First-principles data

compound & space group & system & theory & work function Φ [eV] \\
\hline
ZrMoGe & Pnma, No. 62 & (100) face, d_slab = 14.0 Å & r²SCAN & 3.01 \\
TiAuZn2 & F-43m, No. 216 & (110) face, d_slab = 4.4 Å & r²SCAN & 4.39 \\